{"compound": "Mn3FeCr8O16", "space_group": "Cm", "method": "r2SCAN+U shifted to the HSE06 gap", "refractive index n at 35° from [100] (λ = 589 nm)": 2.21, "refractive index (589 nm, 55° from c)": 2.23, "refractive index n along [010] at λ = 589 nm": 2.23}
{"compound": "ZnMn3O7·3H2O", "space_group": "R-3", "method": "r2SCAN+U+rVV10 shifted to the HSE06 gap", "n⊥c (λ = 589 nm)": 2.31, "RI at 589 nm (along c)": 2.05}
{"compound": "C9H10CoO9", "space_group": "P-1", "method": "r2SCAN+U+rVV10 shifted to the HSE06 gap", "refractive index for 589 nm light polarised at an angle of 13° to the b-axis": 1.58, "refractive index n at 25° from [100] (λ = 589 nm)": 1.81, "refractive index (589 nm, 16° from c)": 1.91}
{"compound": "MgTi2O5", "space_group": "P21", "method": "r2SCAN shifted to the HSE06 gap", "refractive index n along [010] at λ = 589 nm": 2.10, "refractive index (589 nm, 18° from c)": 2.15, "refractive index n at 11° from [100] (λ = 589 nm)": 2.19, "measured": "MgTi2O5 (Cmcm): refractive index = 2.23 (at 589 nm, greatest principal value)"}
{"compound": "AgAsSe2", "space_group": "P3m1", "method": "r2SCAN shifted to the HSE06 gap+SOC", "n⊥c (λ = 589 nm)": 3.50, "RI at 589 nm (along c)": 3.20}
{"compound": "Y3PS6", "space_group": "Cmc2_1", "method": "r2SCAN shifted to the HSE06 gap", "refractive index for 589 nm light polarised parallel to the a-axis": 2.67, "refractive index n along [010] at λ = 589 nm": 2.68, "RI at 589 nm (along c)": 2.67}
{"compound": "K2MnFeCl6", "space_group": "I4/m", "method": "r2SCAN+U shifted to the HSE06 gap", "n⊥c (λ = 589 nm)": 1.77, "RI at 589 nm (along c)": 1.79}
{"compound": "RbInUCl6", "space_group": "P-31c", "method": "r2SCAN+U shifted to the HSE06 gap", "n⊥c (λ = 589 nm)": 1.76, "RI at 589 nm (along c)": 1.70}
{"compound": "PbIn2ThTe4", "space_group": "P2/m", "method": "r2SCAN shifted to the HSE06 gap+SOC", "refractive index (589 nm, 50° from c)": 4.32, "refractive index n along [010] at λ = 589 nm": 4.42, "refractive index n at 32° from [100] (λ = 589 nm)": 4.99}
{"compound": "rubidium iron tetrafluoride", "space_group": "P4/mmm", "method": "r2SCAN+U shifted to the HSE06 gap", "n⊥c (λ = 589 nm)": 1.51, "RI at 589 nm (along c)": 1.53}
{"compound": "Cu2HfBr6", "space_group": "R-3", "method": "r2SCAN+rVV10 shifted to the HSE06 gap", "n⊥c (λ = 589 nm)": 2.32, "RI at 589 nm (along c)": 2.20}
{"compound": "MnSn4Te5", "space_group": "I4", "method": "r2SCAN+rVV10 shifted to the HSE06 gap", "n⊥c (λ = 589 nm)": 4.66, "RI at 589 nm (along c)": 3.68}
{"compound": "C9H11ClN6O2", "space_group": "P2_1", "method": "r2SCAN+rVV10 shifted to the HSE06 gap", "refractive index n at 38° from [100] (λ = 589 nm)": 1.61, "refractive index (589 nm, 16° from c)": 1.93, "refractive index n along [010] at λ = 589 nm": 1.93}
{"compound": "CeYBr5", "space_group": "P2_1/m", "method": "r2SCAN+rVV10 shifted to the HSE06 gap", "refractive index n at 41° from [100] (λ = 589 nm)": 2.16, "refractive index (589 nm, 34° from c)": 2.18, "refractive index for 589 nm light polarised at an angle of 31° to the b-axis": 2.50}
{"compound": "C14H9Cl3N2OS", "space_group": "P-1", "method": "r2SCAN+rVV10 shifted to the HSE06 gap", "refractive index for 589 nm light polarised at an angle of 16° to the b-axis": 1.74, "refractive index n at 43° from [100] (λ = 589 nm)": 1.88, "refractive index (589 nm, 29° from c)": 1.99}
{"compound": "CaCrO(PO4)", "space_group": "C2/c", "method": "r2SCAN+U shifted to the HSE06 gap", "refractive index (589 nm, nearly ⊥ bc plane)": 1.76, "refractive index n along [010] at λ = 589 nm": 1.84, "refractive index (589 nm, 3° from c)": 1.94}
{"compound": "Ba2BiCl", "space_group": "R-3m", "method": "r2SCAN shifted to the HSE06 gap+SOC", "n⊥c (λ = 589 nm)": 2.76, "RI at 589 nm (along c)": 3.38}
{"compound": "BiAlO3", "space_group": "Pnma", "method": "r2SCAN shifted to the HSE06 gap+SOC", "refractive index for 589 nm light polarised parallel to the a-axis": 2.63, "refractive index n along [010] at λ = 589 nm": 2.68, "RI at 589 nm (along c)": 2.67}
{"compound": "Cs3Er(PO4)2", "space_group": "P-3m1", "method": "r2SCAN shifted to the HSE06 gap", "n⊥c (λ = 589 nm)": 1.70, "RI at 589 nm (along c)": 1.68}
{"compound": "Na2Ba3(CN2)4", "space_group": "P2_1/c", "method": "r2SCAN shifted to the HSE06 gap", "refractive index n at 3° from [100] (λ = 589 nm)": 1.82, "refractive index n for 589 nm light polarised almost normal to the a–b plane": 1.94, "refractive index n along [010] at λ = 589 nm": 2.03}
{"compound": "C16H22ORu", "space_group": "P-1", "method": "r2SCAN+rVV10 shifted to the HSE06 gap", "refractive index n at 52° from [100] (λ = 589 nm)": 1.80, "refractive index for 589 nm light polarised at an angle of 35° to the b-axis": 1.89, "refractive index (589 nm, 43° from c)": 1.92}
{"compound": "RaMn(AsO4)2", "space_group": "C2/m", "method": "r2SCAN+U shifted to the HSE06 gap", "refractive index n at 26° from [100] (λ = 589 nm)": 1.96, "refractive index n along [010] at λ = 589 nm": 1.98, "refractive index (589 nm, 21° from c)": 2.00}
{"compound": "KUCl4", "space_group": "C2/c", "method": "r2SCAN+U shifted to the HSE06 gap", "RI at 589 nm (along c)": 0.74, "index of refraction for 589 nm light polarized perpendicular to the bc-plane": 1.81, "refractive index n along [010] at λ = 589 nm": 1.83}
{"compound": "Cs3SrCu2(SCN)7", "space_group": "I-42m", "method": "r2SCAN shifted to the HSE06 gap", "n⊥c (λ = 589 nm)": 1.96, "RI at 589 nm (along c)": 1.78, "measured": "Cs3SrCu2(SCN)7 (tetragonal): refractive index = 1.8525 (single crystal, at 589 nm, in the basal plane), refractive index = 1.6982 (single crystal, at 589 nm, along c)"}
{"compound": "Tl2SnF4", "space_group": "P2_1/m", "method": "r2SCAN shifted to the HSE06 gap", "refractive index (589 nm, 53° from c)": 2.00, "refractive index n at 28° from [100] (λ = 589 nm)": 2.05, "refractive index n along [010] at λ = 589 nm": 2.16}
{"compound": "Fe(NH3)2C2O4", "space_group": "C2/c", "method": "r2SCAN+U+rVV10 shifted to the HSE06 gap", "refractive index n at 26° from [100] (λ = 589 nm)": 1.53, "refractive index n along [010] at λ = 589 nm": 1.63, "refractive index (589 nm, 12° from c)": 1.71}
{"compound": "SrPtOsO6", "space_group": "P312", "method": "r2SCAN shifted to the HSE06 gap", "n⊥c (λ = 589 nm)": 2.70, "RI at 589 nm (along c)": 2.07}
{"compound": "CaMgTaN3", "space_group": "P2_1/m", "method": "r2SCAN shifted to the HSE06 gap", "refractive index n at 32° from [100] (λ = 589 nm)": 2.76, "refractive index (589 nm, 33° from c)": 2.80, "refractive index n along [010] at λ = 589 nm": 3.19}
{"compound": "RbNaTcO4", "space_group": "I-4", "method": "r2SCAN shifted to the HSE06 gap", "n⊥c (λ = 589 nm)": 1.65, "RI at 589 nm (along c)": 1.63}
{"compound": "InAsS3", "space_group": "Cmc2_1", "method": "r2SCAN+rVV10 shifted to the HSE06 gap", "refractive index for 589 nm light polarised parallel to the a-axis": 4.00, "refractive index n along [010] at λ = 589 nm": 3.68, "RI at 589 nm (along c)": 3.64}
{"compound": "Y2P4O13", "space_group": "C222_1", "method": "r2SCAN shifted to the HSE06 gap", "refractive index for 589 nm light polarised parallel to the a-axis": 1.59, "refractive index n along [010] at λ = 589 nm": 1.62, "RI at 589 nm (along c)": 1.63}
{"compound": "FrTiSe2", "space_group": "C2/c", "method": "r2SCAN+rVV10 shifted to the HSE06 gap", "refractive index n along [010] at λ = 589 nm": 2.12, "index of refraction for 589 nm light polarized perpendicular to the bc-plane": 2.18, "RI at 589 nm (along c)": 2.69}